DFT-PBEsol predicts that TiZrSi2 in Pmc21 has a DOS within ~0.2 eV of EF of 0.292 states/eV per atom.